Simulation summary

GaBPSb in R3m, #160
functional: rev-vdW-DF2
density of states within about 0.2 eV of the Fermi energy: 0.352 states/eV per atom
Fermi velocity averaged over the Fermi surface: 8.962 10⁵ m/s

ordered Si1.5Sn0.5C in P3m1, #156, at 2 GPa
functional: LAK
density of states within about 0.2 eV of the Fermi energy: 0.246 states/eV per atom